Computed values

Calculations on Au2Sr (Imma) (r²SCAN geometry, a < b < c setting) with HSE06 + Boltzmann transport with a constant mean free path (remark: not checked against measurements) yield an orbital magnetoresistance with the field perpendicular to the current (three-axis average, field × mean free path = 100 T nm) of 2.2 %, an orbital magnetoresistance with the field perpendicular to the current (three-axis average, field × mean free path = 1000 T nm) of 49 %, an orbital Δρ/ρ (B ∥ I, three-axis average, Bℓ = 100 T nm) of 0.99 % and an orbital Δρ/ρ (B ∥ I, three-axis average, Bℓ = 1000 T nm) of 16 %.

Calculations on the gas-phase dissociative electron attachment e⁻ + ZnMe(CH2SiMe3) → ZnMe + CH2SiMe3⁻ with r²SCAN-D4//ωB97X-D3(BJ) (remark: not checked against measurements) yield a minimum energy thermochemically required for the reaction at 0 K of 2.30 eV.

Calculations on an In atom (bonded to 5 O; 3.96 Å from the defect) at an O vacancy (charge +2; the missing O was bonded to 2 In, 1 Ga and 1 Zn; nearest metals Zn at 1.9 Å, In at 2.3 Å, In at 2.5 Å, Ga at 2.5 Å and Ga at 3.6 Å) in In-Ga-Zn oxide (amorphous, 10:1:1 metal atomic ratio) with LAK on r²SCAN geometries (remark: such values missed their lab check, which had only other elements; a learned potential made the glass) yield a QCC C_Q for In-115 of 241 MHz.

Calculations on the complex of one CO molecule with a free-standing hexagonal BN monolayer whose pore (one missing six-atom ring) is lined by 6 H atoms, one per rim atom (in its physisorption well on the way in) with r²SCAN+rVV10 yield a centre-of-mass height above the mid-plane of the sheet of 2.52 Å, an in-plane separation between the molecular center of mass (COM) and the center of the defect of 0.54 Å, an angle between the line from the molecule's O to its C and the normal that points away from the sheet of 67 degrees, a net charge of the molecule from Bader analysis of -0.01 e, a d_min(C_mol–B_sheet) of 3.44 Å and a d_min(O_mol–H_sheet) of 2.95 Å.

Calculations on the reaction O-Zr(NMe2)3* → O-ZrH(NMe2)2* + MeN=CH2 (β-hydride elimination; following O-H* + Zr(NMe2)4 → O-Zr(NMe2)3* + HNMe2; the grafted Zr is bonded to one O and one OH of the surface) on SiO2(101) surface (α-cristobalite) bearing 4.9 OH/nm² as single silanols (slab model with a 1.63 nm² lateral cell) with transition-state theory on HSE06-D3(BJ)//r²SCAN+rVV10 (remark: not checked against measurements; the products lie above the transition state) yield a common logarithm of the reaction rate constant over the barrier (s⁻¹) at T = 100 °C of -10.4, a common logarithm of the reaction rate constant over the barrier (s⁻¹) at T = 200 °C of -5.6, a common logarithm of the reaction rate constant over the barrier (s⁻¹) at T = 300 °C of -2.5 and a common logarithm of the reaction rate constant over the barrier (s⁻¹) at T = 400 °C of -0.3.

Calculations on an O atom (bonded to 1 Ga and 2 Zn; 2.77 Å from the defect) at an O vacancy (charge 0; the missing O was bonded to 1 In, 1 Ga and 2 Zn; nearest metals Ga at 1.7 Å, Zn at 1.7 Å, In at 1.8 Å, Zn at 2.3 Å and In at 3.4 Å) in In-Ga-Zn oxide (amorphous, 1:1:2 metal atomic ratio) with r²SCAN (remark: not checked against measurements; a learned potential made the glass; with the core hole its sign may differ) yield an initial-state O 1s core-level shift (CLS) from the mean O binding energy in the defect-free film of -0.23 eV and an initial-state contribution to the O 1s binding energy shift, referenced to the same atom with no defect present of 0.00 eV.

With ωB97M-V//PBE0-D3(BJ), we obtain for the gas-phase reaction NbF4(NCO) → NbF4 + NCO (remark: not checked against measurements) a bond strength as the dissociation enthalpy at T = 298 K of 362.7 kJ/mol, a Δ_rG (298 K, 1 bar) of 313 kJ/mol, a Δ_rG (500 K, 1 bar) of 277 kJ/mol and a Δ_rG (700 K, 1 bar) of 241 kJ/mol.

With r²SCAN+rVV10, we obtain for MoCl5 adsorbed on bare Ru(0001) (coverage 0.99 per nm², intact) (remark: this method missed its lab check) an adsorption energy (negative if bound) of -5.96 eV.

Calculations on an adatom of Au on free-standing puckered monolayer GeS with HSE06 (remark: such values missed their lab check) yield a (+1/0) defect level above the top of the valence band of 1.18 eV, a (+1/0) defect level below the bottom of the conduction band of 1.27 eV, a position of the +1/0 defect transition level relative to E_vac of -4.41 eV, a (0/-1) defect level above the top of the valence band of 1.57 eV, a (0/-1) defect level below the bottom of the conduction band of 0.89 eV and a position of the 0/-1 defect transition level relative to E_vac of -4.02 eV.

With r²SCAN, we obtain for the coincidence interface of Cu(111) with Si-terminated 3C-SiC(111) (13:9 coincidence cell, rotation angle 13.9°, SiC strained by -1.4% and -1.4%) (remark: an idealized interface) a lowest formation energy of an interfacial Cu vacancy (against bulk Cu) of 1.01 eV and a lowest formation energy of an interfacial Cu interstitial (against bulk Cu) of 2.18 eV.

Calculations on the SnH2(OH)⁻ + H dissociation channel of electron attachment to an isolated SnH3(OH) molecule with B2GP-PLYP-D3(BJ)//ωB97X-D3(BJ) (remark: not checked against measurements) yield a minimum energy thermochemically required for the reaction at 0 K of 1.03 eV.

With r²SCAN+rVV10, we obtain for P42/nmc-phase Hf0.75Zr0.25O2 whose cation sites are 6.25% La and whose O sites are 1.56% vacant, the vacancies compensating the dopant (fully relaxed, single Hf23Zr7La2O63 SQS) (remark: this method missed its lab check; the tetragonal cell is distorted, and is tetragonal only on average; the cell is held, and may deform if free; linear only in small fields; the atoms moved further after the cell was relaxed, which leaves some stress) a mean static dielectric constant at fixed strain of 46.6, a smallest eigenvalue of the static ε_r tensor at zero strain change of 24.2, an intermediate principal static dielectric constant (strain-clamped) of 36.1 and an ε_max^S (static, largest principal value) of 79.4.

With r²SCAN+rVV10, we obtain for the Ruddlesden-Popper phase Sr2TiO4 with 1 La-for-Sr and 1 Sc-for-Ti substitutions per 4 formula units (most stable arrangement identified, P1 cell fully relaxed at 0 GPa) (remark: not checked against measurements) a mean strontium–ligand distance of 2.664 Å, a minimum first-shell bond length R_min of Sr of 2.388 Å, an effective coordination number of Sr of 8.4, a Δr_max(Sr) from the ideal site of 0.07 Å, a mean lanthanum–ligand distance of 2.544 Å and a minimum first-shell bond length R_min of La of 2.407 Å.

Calculations on the gas-phase dissociation Pt(CO)⁻ → Pt⁻ + CO with ωB97M-V//ωB97X-D3(BJ) (remark: not checked against measurements; includes a large, rough spin-orbit shift) yield a fragmentation energy at 0 K of 1.77 eV.

With CCSD(T)//ωB97X-D3(BJ), we obtain for the gas-phase DEA reaction MoH2Cl4 + e⁻ → MoHCl4 + H⁻ (remark: not checked against measurements; some of this molecule's thresholds have a large triples correction; the neutral has a lower form) a minimum energy thermochemically required for the reaction at 0 K of 0.86 eV.

With scalar-relativistic CCSD(T), we obtain for an isolated neutral Na–Ir atom pair (unrestricted formalism, lowest electronic state obtained) (remark: unlike r2SCAN's) a twice the total spin projection (2S_z) at 0.9 Å of 2.

Calculations on the gas-phase dissociation BMe2(OtBu)⁺ → BMe(OtBu) + CH3⁺ with ωB97M-V//ωB97X-D3(BJ) (remark: not checked against measurements) yield a fragmentation energy at 0 K of 4.91 eV.

Calculations on the transition state in the aqueous cleavage of the Si-O bond of Si(CH3)3-OSi(OH)3 (a cluster model of a silylated oxide or low-k film) by water (helped by H2PO4⁻) (3 further explicit waters, etchant at 1 mol/L, direct path with no adduct; at this point: Si-O forms, Si-O breaks and 4 H transfers) with ωB97M-V/SMD//B3LYP-D4 yield a Wiberg bond index of the Si–O bond to the leaving group of 0.18, an intrinsic atomic orbital partial charge on the central silicon atom of 1.52 e, an IAO partial charge of the leaving oxygen atom of -0.90 e and a Wiberg index for the partially formed Si-O bond of 0.44.

With r²SCAN, we obtain for an O atom (bonded to 1 Ga and 3 Zn; 3.43 Å from the defect) at an O vacancy holding two H (charge +2; as one H on metal and a hydroxyl; the missing O was bonded to 1 In, 1 Ga and 1 Zn; nearest metals Zn at 1.9 Å, In at 2.1 Å, Ga at 2.7 Å, Zn at 3.4 Å and Zn at 3.4 Å) in a-InGaZnO4 at a low density of 5.53 g/cm³ (remark: such values missed their lab check; a learned potential made the glass) a C_Q(¹⁷O) of 2.05 MHz and an EFG asymmetry parameter η of 0.43.

Calculations on a Ga atom (bonded to 4 O at 1.81 to 1.89 Å) (the lower in coupling of 2 such) in amorphous In-Ga-Zn oxide (In:Ga:Zn = 2:2:1) (defect-free, quenched sample 6) with HSE06 on r²SCAN geometries (remark: such values missed their lab check; a learned potential made the glass) yield a C_Q(⁷¹Ga) of 16.6 MHz.

With r²SCAN+rVV10//rev-vdW-DF2, we obtain for atomic B adsorbed on Cu(111) (remark: the same calculation in rev-vdW-DF2 missed its lab check) a reaction energy of formation from gaseous BH3 and gaseous H2 of 0.76 eV.

With r²SCAN, we obtain for the twin boundary in NiSi (MnP-type, twin plane (110)) a min. Ni-Ni interatomic distance, d_min of 2.60 Å, a d_min(Ni-Si) of 2.25 Å and a min. Si-Si interatomic distance, d_min of 2.50 Å.

Calculations on C diffusion along the Σ9 (114)[1-10] symmetric tilt grain boundary in bcc W with RPBE (remark: the same calculation in r2SCAN missed its lab check) yield an activation energy Q for diffusion parallel to [1-10], incl. any defect formation of 1.63 eV, an activation energy Q for diffusion parallel to [22-1], incl. any defect formation of 3.62 eV, an activation energy in the easiest direction minus the bulk value of 0.15 eV and an E_a,gb(min) − E_a,bulk + ΔE_seg of -2.74 eV.

Calculations on the CHC adlayer on the Al-terminated RuAl(100) surface (slab area 1.07 × 10⁻¹⁴ cm² per cell) with optB88-vdW//rev-vdW-DF2 (remark: not checked against measurements) yield an average formation energy per adsorbed species at 0.9 per square nanometre, relative to CH4 and H2 in the gas phase of 3.39 eV, an average formation energy per adsorbed species at 1.9 per square nanometre, relative to CH4 and H2 in the gas phase of 3.38 eV, an average formation energy per adsorbed species at 3.7 per square nanometre, relative to CH4 and H2 in the gas phase of 3.41 eV, an average formation energy per adsorbed species at 5.6 per square nanometre, relative to CH4 and H2 in the gas phase of 3.46 eV, an average formation energy per adsorbed species at 7.4 per square nanometre, relative to CH4 and H2 in the gas phase of 3.50 eV and an average formation energy per adsorbed species at 8.4 per square nanometre, relative to CH4 and H2 in the gas phase of 3.57 eV.

With LAK on r²SCAN geometries, we obtain for Ge-doped InP (F-43m, 6.1×10²⁰ cm⁻³, 3.12% of P sites substituted) (non-SOC calculation, ordered array of charge-neutral dopants, undoped r2SCAN+rVV10 cell parameters) (remark: the same calculation in HSE06 missed its lab check) a Moss–Burstein shift from rigid-band doping of the pure host to the same hole concentration of 0.315 eV, a m_opt (pristine host, rigid-band model, equal hole density) of 0.551 m₀ and a ħω_p (unscreened, undoped host in the RBA, equal hole density) of 1.24 eV.

With r²SCAN, we obtain for an O atom (neighbours Ga at 1.77 Å (which has 3 O), Ga at 1.80 Å (4 O); 2.88 Å from the defect) at an O vacancy holding two H (charge 0; as two H on metals; the missing O was bonded to 2 Ga and 2 Zn; nearest metals Ga at 1.9 Å, Zn at 2.3 Å, Zn at 2.7 Å, Zn at 3.0 Å and Ga at 3.0 Å) in amorphous ternary oxide containing gallium and zinc in a mole ratio of 1 to 1 (remark: not checked against measurements; a learned potential made the glass; with the core hole its sign may differ) an initial-state O 1s core-level shift (CLS) from the mean O binding energy in the defect-free film of -1.04 eV and an initial-state contribution to the O 1s binding energy shift, referenced to the same atom with no defect present of -0.83 eV.

With r²SCAN+rVV10 on r²SCAN geometries, we obtain for Co_i in amorphous Al2O3 (mean of per-cell minimum-energy sites) (remark: not checked against measurements; a learned potential made the glass; an electronic state is unsure; inside a band) a (+3/+2) defect level above the top of the valence band of -0.12 eV.

With DD-PBE0 on HSE06 geometries, we obtain for F on O's site next to a vacancy of O in HfZrO4 (Pc) (polar orthorhombic phase, Hf and Zr in alternate (001) planes, charge 0, spin 1/2, on the O site with 2 Hf and 1 Zr at a mean 2.11 Å and the O site with 2 Hf and 2 Zr at a mean 2.19 Å, about C1 symmetry, nucleus: F with 2 Hf at 2.19 to 2.28 Å, 1 Zr at 2.31 Å and 1 O at 2.50 Å, part of the defect, 5.12 Å from the atom with the most spin) an isotropic ¹⁹F hyperfine coupling constant of 6.37 MHz, an axial component b of the fluorine-19 hyperfine interaction (A∥ = a_iso + 2b) of 2.43 MHz and a spin density integrated over the atom's Voronoi cell of 0.006 electrons.

Calculations on an In atom (bonded to 6 O at 2.08 to 2.30 Å) in In-Ga-Zn oxide (amorphous, 2:3:1 metal atomic ratio) (quenched, defect-free, sample ID 1) with r²SCAN (remark: such values missed their lab check, which had only other elements; a learned potential made the glass) yield a QCC C_Q for In-115 of -273 MHz and an EFG asymmetry parameter η of 0.40.

Calculations on the second saddle point along the path for aqueous-phase Si–N cleavage by OH⁻ in a Si(OH)2F–NHSiH3 cluster representing silicon nitride (3 further explicit waters, etchant at 1 mol/L, associative path; at this point: H transfer) with B3LYP-D4/C-PCM yield a Si–N(leaving group) distance of 1.907 Å and a magnitude of the unstable-mode frequency of 1026 cm^-1.

With PBEsol at r²SCAN's lattice, we obtain for Pd on Si's site next to interstitial H in diamond cubic Si (Fd-3m) (charge -1, C1 but nearly Cs symmetry) (remark: the structure may be metastable in r2SCAN; the ground state's spin is unsure) a H-Pd bond distance at the defect in the 64-site cell with one k-point of 1.628 Å.

With HSE06 ΔSCF, we obtain for an O atom (bonded to 3 Hf at 2.07 to 2.09 Å; 4.5 Å into the amorphous HfO2 from the SiO2/HfO2 interface nearest the channel's lower face) in a stack of HfO2/SiO2 on Si(001) (model 2) (remark: atoms' shifts narrowly missed their lab check; one small model of the interface; includes this model's interface dipole) an O 1s core-level shift (CLS) from the average BE inside the amorphous SiO2 covering the channel's upper face of -1.79 eV.